First-principles data

melt-quenched amorphous InGaZnO$_{4}$ (quench rate 3 K/ps), O atom (bonded to 3 Ga; 2.78 Å from the defect) at interstitial H (charge -1; as a hydroxyl; nearest metals Ga at 2.4 Å, Ga at 2.5 Å, Zn at 2.5 Å, Ga at 2.6 Å and In at 2.7 Å) by HSE06 on r2SCAN geometries (remark: such values missed their lab check; a learned potential made the glass; metals trap two of the electrons, and in HSE06 such forms are almost never as stable as charge +1; includes a lasting rearrangement of the glass) -> quadrupole coupling C_Q of ¹⁷O 6.53 MHz